DFT results

| Formula | Symmetry | Theory | Mean polar LO phonon energy [meV] |
|---|---|---|---|
| orthorhombic gold aluminum telluride AuAlTe2 | Ibam | r2SCAN+rVV10 and r2SCAN | 37 |